First-principles data

At the r2SCAN+rVV10//rev-vdW-DF2 level, NH3 adsorbed on Ir(111) precovered with 1.2 (EtCp) per nm² (1.61 nm² cell) (remark: the same calculation in rev-vdW-DF2 missed its lab check on clean surfaces; the clean surface's cell may differ in width) shows a change in adsorption energy from the clean surface (positive if weaker) of 0.28 eV.

According to rev-vdW-DF2, MoOCl4 adsorbed on Si-terminated tetragonal MoSi2(112) precovered with 16.9 Si per nm² (1.24 nm² cell) (remark: this method missed its lab check on clean surfaces; the surface itself rearranges; the layer rearranges into a lower form than its reference; it may split as it lands; the layer has a lower arrangement that the search missed) has a change in adsorption energy from the clean surface (positive if weaker) of 0.22 eV.

At the optB88-vdW//rev-vdW-DF2 level, NH<sub>2</sub>(ads) on Ru(0001) with an initial acetylacetonate coverage of 1.9 per nm² (1.59 nm² cell, acac: acetylacetonate) (remark: the same calculation in rev-vdW-DF2 missed its lab check on clean surfaces; the clean surface's cell may differ in width) shows a change in adsorption energy from the clean surface (positive if weaker) of -0.01 eV.

At the r2SCAN+rVV10//rev-vdW-DF2 level, CH<sub>3</sub>(ads) on Rh(111) with an initial acetylacetonate coverage of 1.9 per nm² (1.57 nm² cell, acac: acetylacetonate) (remark: the same calculation in rev-vdW-DF2 missed its lab check on clean surfaces; the slab's lower magnetic state isn't used; the clean surface's cell may differ in width) shows a change in adsorption energy from the clean surface (positive if weaker) of 0.09 eV.

According to rev-vdW-DF2, MoO2Br2 adsorbed on Mo(110) precovered with 5.3 Br per nm² (1.12 nm² cell) (remark: this method missed its lab check on clean surfaces; the layer rearranges into a higher form than its reference, and a lower one may exist; it may split as it lands) has a change in adsorption energy from the clean surface (positive if weaker) of 1.85 eV.

According to r2SCAN+rVV10//rev-vdW-DF2, atomic H adsorbed on Al/Ni-terminated NiAl(110) precovered with 2.4 (Cp) per nm² (slab area 1.64 × 10⁻¹⁴ cm² per cell) (remark: the same calculation in rev-vdW-DF2 missed its lab check on clean surfaces; the search may have missed a lower arrangement of the layer; the clean surface's cell may differ in width) has a change in adsorption energy from the clean surface (positive if weaker) of 0.02 eV.

At the optB88-vdW//rev-vdW-DF2 level, the Al(CH<sub>3</sub>)<sub>2</sub>Cl adsorbate on the Al termination of θ-CuAl<sub>2</sub>(001) with an existing nitrogen adlayer of 10.9 atoms nm⁻² (slab area 1.46 × 10⁻¹⁴ cm² per cell) (remark: the same calculation in rev-vdW-DF2 missed its lab check on clean surfaces; the surface itself rearranges; may include a further rebuilding of the surface; it binds differently on the clean surface) shows a change in adsorption energy from the clean surface (positive if weaker) of -0.94 eV.